DFT results

We ran r²SCAN+SOC on CdSnAsSb (R3m) and found that its density of states within about 0.4 eV of the Fermi level is 0.076 states/eV per atom.

We ran PBEsol0 on neutral Cu in an interstitial position in orthorhombic YSO (Cmce) (36-atom simulation cell) (remark: doubtful) and found that its net spin moment of the cell is 0.000 μB and its largest spin moment on one atom is 0.000 μB.